DFT results

| compound | symmetry | method | result |
|---|---|---|---|
| Ir2W | Pnma | r2SCAN | heat of formation -0.4 eV per atom |
| AuRhLa2 | R-3m | r2SCAN | C_abs/V of a small sphere in water (400–700 nm) 18 μm²/μm³; C_abs/V of a small sphere in water (700–1350 nm) 4.9 μm²/μm³ |
| Cs4CuAgAs2 | C2/m | HSE06 | calculated direct band gap 1.72 eV; calculated band gap with SOC 1.62 eV |
| Co6Fe | I4/mmm | r2SCAN | dNN(Co–Co) 2.42 Å; minimum Fe–Co interatomic distance 2.44 Å |